Calculated properties

Within r2SCAN, the (2 2 1) surface of B2 IrAl in Pm3̄m, No. 221 is found to have a surface energy of 2.42 J/m2.
The (011̄1) surface of bismuth pyrotitanate (Bi₂Ti₂O₇) in P3₂, No. 145 was studied in r2SCAN, where its surface energy equals 0.84 J/m2.
The (0001) surface of BeGaBO₄ in R3, No. 146 was studied in r2SCAN, where its surface energy equals 1.38 J/m2.
The (110) surface of La3Ti2Ge2Si2N11 in Pba2 was studied in r2SCAN, where its surface energy equals 1.70 J/m2.
The (1 1 1) surface of Se₂S in C2, No. 5 was studied in r2SCAN+rVV10, where its surface energy equals 0.26 J/m2.
Within r2SCAN, the (1 0 0) surface of Lu₂FeCo₃ in P4₃32, No. 212 is found to have a surface energy of 1.89 J/m2.
The (1 5 1) surface of Y₅Ge₆ in Cmmm, No. 65 was studied in r2SCAN, where its surface energy equals 0.90 J/m2.
Within r2SCAN+rVV10, the (0 1 0) surface of PF₃·2HF in P1, No. 1 is found to have a surface energy of 0.10 J/m2.
Within r2SCAN, the (0 1 1) surface of Ba₂Zn₂ClF₇ in P2₁/m, No. 11 is found to have a surface energy of 0.52 J/m2.
The (0 0 1) surface of Ca₂(O₂)Cl₂ in C2/m, No. 12 was studied in r2SCAN+rVV10, where its surface energy equals 0.10 J/m2.
Within r2SCAN+rVV10, the (001) surface of TiTe3 in P21/m is found to have a surface energy of 0.21 J/m2.
The (1 0 2) surface of famatinite (Cu₃SbS₄) was studied in r2SCAN, where its surface energy equals 0.32 J/m2.
The (1 0 1) surface of Nd₂BiO₂ in I4/mmm, No. 139 was studied in r2SCAN+rVV10, where its surface energy equals 0.97 J/m2.
Within r2SCAN+rVV10, the (021) surface of Cd5P2I4 in C222 is found to have a surface energy of 0.37 J/m2.
Within PBEsol, the (1 1 2) surface of LiNiRhSb in P4/nmm, No. 129 (no spin) is found to have a surface energy of 1.13 J/m2.
Within r2SCAN, the (0 0 1) surface of MgTiRuS₄ in Imma, No. 74 is found to have a surface energy of 0.50 J/m2.
The (101̄0) surface of strontium hafnium selenide (SrHfSe₃) in P6₃/mmc, No. 194 was studied in r2SCAN+rVV10, where its surface energy equals 0.25 J/m2.
The (112̄0) surface of BaPtSe₃ in P6₃/mmc, No. 194 was studied in r2SCAN+rVV10 (remark: perhaps lowered by a distortion), where its surface energy equals 0.49 J/m2.
The (1 0 1) surface of Cs₂TlAs₇ in P2₁2₁2₁, No. 19 was studied in r2SCAN+rVV10, where its surface energy equals 0.26 J/m2.
The (101̄4) surface of MgInSbTe in R3m, No. 160 was studied in r2SCAN+rVV10, where its surface energy equals 0.65 J/m2.
The (3 0 1̄) surface of Pt₂TiO₆ in P2/m, No. 10 was studied in r2SCAN, where its surface energy equals 0.74 J/m2.
The (0 0 1) surface of RhSnSbO₆ in Pc, No. 7 was studied in r2SCAN (remark: may be polar), where its surface energy equals 1.65 J/m2.
The (21̄1̄2) surface of Bi₂PTe₃Br₃ in P31m, No. 157 was studied in r2SCAN+rVV10, where its surface energy equals 0.38 J/m2.
The (111) surface of BaSnS3 in Pnma was studied in r2SCAN, where its surface energy equals 0.44 J/m2.